First-principles data

1. Fe5Si3 (Cmmm): r2SCAN meta-GGA density ρ 7.25 g cm⁻³, cohesive energy 4.87 eV per atom, density of states at the Fermi energy 0.239 per eV per atom [experiment: Fe5Si3 (Mn5Si3 type, P63/mcm): density 6.46 g/cm³]
2. lead titanium oxide Pb3Ti2O7 (Cmc21): r2SCAN+rVV10 magnetic moment 0.0 μB per atom
3. In3LaK2B4SbN4 (P3m1): r2SCAN meta-GGA magnetic moment 0.0 μB per atom
4. Cu2La2Te3Se (P-1), elements: metals: r2SCAN meta-GGA (remark: another defect is cheaper) lowest antisite pair formation energy 1.82 eV
5. nickel aluminum fluoride NiAlF7 (P21): r2SCAN+rVV10 magnetic moment 0.0 μB per atom
6. barium strontium oxide Ba3SrO4 (Pm-3m): HSE06 hybrid DFT calculated E_gap 3.5 eV
7. NiCu47Ge6 (Pm), (001) surface: RPBE (remark: relaxed again to a volume 9% larger than its try's) hydrogen adsorption energy calculated with the RPBE functional -0.21 eV, *OH adsorption energy ΔE from RPBE -0.14 eV, E_ads(H) − E_ads(OH) (RPBE) -0.07 eV
8. scandium tantalum nitride Sc5Ta2N8 (Cmcm), He_i defect: r2SCAN meta-GGA He binding energy (one added atom) -2.36 eV, relaxation volume Ω_rel of an interstitial helium atom 8.2 Å³, change in total cell magnetisation on addition of one helium atom 0.00 Bohr magnetons